At the HSE06 + transition-state theory with r²SCAN prefactors level, Cl_O in amorphous In-Zn oxide (In:Zn = 1:1) (mean over sites) (remark: a learned potential made the glass; not checked against measurements; a lower hop is often missed; one hop doesn't show how mobile it is) shows a log10 of the Cl hopping rate in s⁻¹ over the lowest barrier, charge state +1, at 100 °C of -15.1, a log10 of the Cl hopping rate in s⁻¹ over the lowest barrier, charge state +1, at 250 °C of -7.0 and a log10 of the Cl hopping rate in s⁻¹ over the lowest barrier, charge state +1, at 400 °C of -2.5.